Computed values

r2SCAN+rVV10 predicts that layered hexagonal phase of Al0.67Sc0.33N with a gallium cation fraction of 8.33%, constrained to stay flat (wz (0001) in-plane lattice, ε∥ = +1%, 1 SQS, Al28Sc16Ga4N48) has an average QTAIM atomic charge of Al of 2.52 e, an average QTAIM atomic charge of Sc of 1.86 e, an average QTAIM atomic charge of Ga of 1.68 e and an average QTAIM atomic charge of N of -2.23 e.
r2SCAN+rVV10 predicts that antipolar orthorhombic (Pbca) HfO2 with Al on 12.5% of the cation sites and Ta on 12.5% of the cation sites (stress-free, one quasi-random Hf24Al4Ta4O64 cell) has an average QTAIM atomic charge of Al of 2.60 e, an average QTAIM atomic charge of Hf of 2.73 e, an average QTAIM atomic charge of Ta of 3.04 e and an average QTAIM atomic charge of O of -1.38 e.
r2SCAN+rVV10 gives Ca and Hf co-doped wurtzite AlN (16.7% and 16.7% of cation sites, respectively) ((0001) film, biaxial strain ε = +2%, one quasi-random cation arrangement in an Al32Ca8Hf8N48 cell) an average QTAIM atomic charge of Al of 2.48 e, an average QTAIM atomic charge of Ca of 1.44 e, an average QTAIM atomic charge of Hf of 2.31 e and an average QTAIM atomic charge of N of -2.28 e.
r2SCAN+rVV10 predicts that layered hexagonal (held flat) AlN with Zn on 8.33% of the cation sites and Si on 8.33% of the cation sites (clamped to the wurtzite phase's (0001) plane at -3% biaxial strain, one quasi-random Al40Zn4Si4N48 cell) has an average QTAIM atomic charge of Al of 2.52 e, an average QTAIM atomic charge of Zn of 1.07 e, an average QTAIM atomic charge of Si of 3.16 e and an average QTAIM atomic charge of N of -2.45 e.
r2SCAN+rVV10 gives layered hexagonal (held flat) AlN with Gd on 33.3% of the cation sites (clamped to the wurtzite phase's (0001) plane at +1% biaxial strain, one quasi-random Al32Gd16N48 cell) an average QTAIM atomic charge of Al of 2.48 e, an average QTAIM atomic charge of Gd of 1.85 e and an average QTAIM atomic charge of N of -2.27 e.
r2SCAN+rVV10 gives P21/c monoclinic ZrO2 with cation-site Al (3.12%) and anion-site F (1.56%) (stress-free, Zr31AlO63F SQS supercell, one configuration) an average QTAIM atomic charge of Al of 2.60 e, an average QTAIM atomic charge of Zr of 2.68 e, an average QTAIM atomic charge of O of -1.35 e and an average QTAIM atomic charge of F of -0.84 e.
r2SCAN+rVV10 gives wurtzite AlN containing 33.3 at.% lutetium relative to total cations ((0001) film, biaxial strain ε = +3%, one quasi-random cation arrangement in an Al32Lu16N48 cell) an average QTAIM atomic charge of Al of 2.48 e, an average QTAIM atomic charge of Lu of 1.94 e and an average QTAIM atomic charge of N of -2.30 e.
r2SCAN+rVV10 predicts that sphalerite-type AlN with Sc occupying 33.3% of the cation sublattice (stress-free, Al32Sc16N48 SQS supercell, one configuration) has an average QTAIM atomic charge of Al of 2.48 e, an average QTAIM atomic charge of Sc of 1.86 e and an average QTAIM atomic charge of N of -2.28 e.
r2SCAN+rVV10 gives zinc blende AlN co-doped with 8.33% Zn and 4.17% V on the cation sites (stress-free, Al42Zn4V2N48 SQS supercell, one configuration) an average QTAIM atomic charge of Al of 2.49 e, an average QTAIM atomic charge of V of 2.00 e, an average QTAIM atomic charge of Zn of 1.07 e and an average QTAIM atomic charge of N of -2.35 e.
r2SCAN+rVV10 gives antipolar orthorhombic (Pbca) HfO2 with Al on 3.12% of the cation sites and Nb on 3.12% of the cation sites (stress-free, one quasi-random Hf30AlNbO64 cell) an average QTAIM atomic charge of Al of 2.60 e, an average QTAIM atomic charge of Hf of 2.73 e, an average QTAIM atomic charge of Nb of 2.88 e and an average QTAIM atomic charge of O of -1.37 e.
r2SCAN+rVV10 predicts that cubic rocksalt (B1) AlN with 50% chromium substitution on the cation sublattice (stress-free, Al24Cr24N48 SQS supercell, one configuration) (remark: an electronic state is unsure) has an average QTAIM atomic charge of Al of 2.54 e, an average QTAIM atomic charge of Cr of 1.63 e and an average QTAIM atomic charge of N of -2.08 e.
r2SCAN+rVV10 predicts that wurtzite AlN containing 8.33 at.% yttrium relative to total cations ((0001) film, biaxial strain ε = -1%, one quasi-random cation arrangement in an Al44Y4N48 cell) has an average QTAIM atomic charge of Al of 2.50 e, an average QTAIM atomic charge of Y of 1.97 e and an average QTAIM atomic charge of N of -2.45 e.